At the ωB97M-V//ωB97X-D3(BJ) level, the gas-phase dissociation AlCl(NHMe)⁻ → AlCl⁻ + NHMe (remark: not checked against measurements) shows a dissociation energy at 0 K of 3.78 eV.